DFT results

amorphous In-Ga oxide (In:Ga = 1:2), O atom (bonded to 1 In and 2 Ga; 3.60 Å from the defect) at interstitial H (charge -1; as a hydroxyl; nearest metals Ga at 2.3 Å, Ga at 2.5 Å, In at 2.5 Å, Ga at 2.9 Å and In at 3.0 Å) by LAK on r²SCAN geometries (remark: such values missed their lab check; a learned potential made the glass; metals trap two of the electrons, and in HSE06 such forms are almost never as stable as charge +1; includes a lasting rearrangement of the glass) => quadrupole coupling C_Q of ¹⁷O 4.82 MHz
fluorinated (-111) surface of monoclinic HfO2 with 18.3 F atoms per nm², ligand transfer F* + Sn(acac)2 → acac* + SnF(acac), which hands acac to a top Hf atom (originally bonded to 5 F and 3 O), lateral cell area of 1.31 nm² by rev-vdW-DF2//r²SCAN+rVV10 (remark: not checked against measurements; the starting site has a lower form; the surface is metastable, as it has a lower form) => energy of the most strongly bound state found (relative to the separated reactants) -2.19 eV, reaction energy (from the most strongly bound state found to the separated products) 1.60 eV
third transition state in the aqueous cleavage of the Si-O bond of SiF-O at a corner of the prism Si6O9, on the edge between its two triangles, whose other corners bear H (a cluster model of SiO2) by acid hydrolysis with H3O⁺, 3 further explicit waters, etchant at 1 mol/L, associative path; at this point: H transfer by ωB97M-V/SMD//B3LYP-D4 => Si-O Wiberg bond order (bond to the leaving group) 0.48, intrinsic atomic orbital charge on the central Si 1.88 e, intrinsic atomic orbital charge on the leaving O -0.91 e
reaction Rh(acac)(cod)* → Rh(cod)* + acac* on Rh(111) precovered with 5.1 O per nm², 1.57 nm² cell, acac: acetylacetonate, cod: 1,5-cyclooctadiene by optB88-vdW//rev-vdW-DF2 (remark: the same calculation in rev-vdW-DF2 missed its lab check on clean surfaces' barriers; DFT didn't follow the whole path; the clean surface's value is doubtful) => energy of the transition state less that on the clean surface, both relative to the gas 0.68 eV
W (Pm-3n), A15 structure, in tension along [110], other stresses relaxed by DFT (r2SCAN) => true tensile stress (at 1% tensile strain) 3.23 GPa, true tensile stress (at 2.5% tensile strain) 7.77 GPa, true tensile stress (at 5% tensile strain) 14.5 GPa, true tensile stress (at 7.5% tensile strain) 20.6 GPa, true tensile stress (at 10% tensile strain) 26.0 GPa, true tensile stress (at 12.5% tensile strain) 30.4 GPa
m-Hf0.5Zr0.5O2 (111) slab in vacuum (P21/c, 6 cation layers), Hf and Zr in alternate planes, bare, doped with 2 N for O and 1 O vacancy per 49 Å² cell, dopants in the outermost cation layer by r²SCAN+rVV10 (remark: not checked against measurements) => mean change on doping in the bond vectors of cation layer 1 (counted from the face near the dopants) 0.40 Å, mean change on doping in the bond vectors of cation layer 2 (counted from the face near the dopants) 0.10 Å, mean change on doping in the bond vectors of cation layer 3 (counted from the face near the dopants) 0.03 Å, mean change on doping in the bond vectors of cation layer 4 (counted from the face near the dopants) 0.01 Å, mean change on doping in the bond vectors of cation layer 5 (counted from the face near the dopants) 0.00 Å, mean change on doping in the bond vectors of cation layer 6 (counted from the face near the dopants) 0.00 Å
Si–Si bond cleavage in SiF3-Si(GeH3)3 (SiGe cluster model) by H2O in aqueous solution, model with 3 extra explicit waters, reacting associatively in pure water by r²SCAN-D4/SMD//B3LYP-D4 (remark: this method missed its lab check; in ωB97M-V/SMD it lies below a neighboring minimum, so is no barrier from that side) => Gibbs energy of the third transition state relative to the separated reactants (2 H transfers, 25 °C) 50.6 kJ/mol
a-Si2N2O slab carrying 1.7 NH2, 3.4 OH and 3.4 NH per nm² of surface, etch step (*NH)2(*O)Si(OH) + HCl(g) → (*NH)2SiCl(OH) + *OH (HCl breaking the Si-O back bond), Si site with initial bond lengths Si-O 1.62, 1.66 Å and Si-N 1.70, 1.73 Å, breaking the 1.66 Å bond, 1.18 nm² cell by HSE06-D3(BJ)//r²SCAN+rVV10 (remark: not checked against measurements; its edge-sharing tetrahedra may be unusually reactive; one patch of a glass that a learned potential made; one site of one small amorphous model; the surface is metastable, as it has a lower form) => reaction energy (from the separated reactants to the product) -0.01 eV
the reaction Ir(C2H4)2(Cp)* → Ir(cyclo[CCHCHCHCH])(C2H4)2* + H* on Ir(111) precovered with 5.6 NH per nm², 1.61 nm² cell by harmonic transition-state theory on rev-vdW-DF2 (remark: this method missed its lab check on clean surfaces' barriers; counts from the reactant's rearranged layer; the search may have missed a lower arrangement of the layer; may be too fast, as any rise to the separated fragments isn't counted) => log10 of the reaction probability per collision from the gas (300 °C, if the layer doesn't block it) -2.3
CuAu-I ordered InGaAs2, complex of substitutional Si on the In site and a vacancy on the In sublattice (Si_In–V_In), In and Ga in alternate (001) planes (the real alloy is mostly random), charge -2, atom: As with 1 Si at 2.39 Å and 2 Ga at 2.51 to 2.52 Å, 2.4 Å from the defect by HSE06 ΔSCF on r²SCAN geometries (remark: such values missed their lab check; one k-point can split like atoms by about 0.3 eV) => core-level As 3d binding-energy shift (relative to the perfect crystal) -0.52 eV
H-terminated Si(100)-(2×1) (initially one H per dimer atom) with 1.7 H atoms per nm² replaced by I, recoil ejection of I from the surface, I knocked outward at 0° to the surface normal, no atom higher, 1 I-Si bond to the substrate, 1.18 nm² supercell at 0 K by DFT (r2SCAN) => length of its I-Si bond to the surface (before the kick) 2.48 Å, Bader charge of the kicked I (before the kick) -0.53 e
tetragonal strontium titanate (I4/mcm), substitutional Tc on the Ti site (Tc_Ti), charge 0, spin 3/2, about C1 symmetry, nucleus: O with 1 Tc at 1.97 Å, 1 Ti at 1.99 Å and 3 Sr at 2.65 to 2.77 Å, 1.97 Å from the atom with the most spin by hybrid DFT (HSE06) (remark: some of the distortion may be the host's own) => isotropic ¹⁷O hyperfine coupling a -0.64 MHz, axial ¹⁷O hyperfine coupling b (A∥ = a + 2b) 3.02 MHz, quadrupole coupling eQVzz/h of ¹⁷O -3.08 MHz, field-gradient asymmetry η 0.04, net spin on the atom (in its Voronoi cell) 0.111 electrons, net s spin on the atom (in its PAW sphere) 0.001 electrons